First-principles data

N dangling bond back-bonded to two Si with H added, near the interface of Si<sub>3</sub>N<sub>4</sub> with the polar faces of GaN, a-Si<sub>3</sub>N<sub>4</sub>/GaN(000-1) N-face, interface 2, 1.8 Å into the a-Si<sub>3</sub>N<sub>4</sub> by HISS (remark: one site in one model; a lower structure may be missing; not checked against measurements) => binding energy with respect to free atomic hydrogen for a mid-gap Fermi level in GaN (positive means favourable) 4.61 eV, binding energy relative to an isolated H atom with the Fermi level at the conduction band minimum of GaN (positive = bound) 2.58 eV
P at the C site with added H near the interface between SiO<sub>2</sub> and 4H-SiC(11-20), depth 2.1 Å in 4H-SiC, interface 1 by DFT-r2SCAN (remark: one site in one model; includes a wider rearrangement of the stack; not checked against measurements) => E<sub>b</sub>(H) (free-atom reference, E<sub>F</sub> = E<sub>V</sub> of 4H-SiC, positive if bound) 2.82 eV
V_N–H complex near the SiO<sub>2</sub>/polar GaN interface, SiO<sub>2</sub>/GaN interface 1, gallium-polar (0001) orientation of the GaN, 1.3 Å into the GaN by DFT-HSE06 (remark: one site in one model; the passivant doesn't stay bonded at the defect; includes a wider rearrangement of the stack; not checked against measurements) => binding energy of H relative to a free H atom (positive if bound), charge state -2 before and after binding 3.00 eV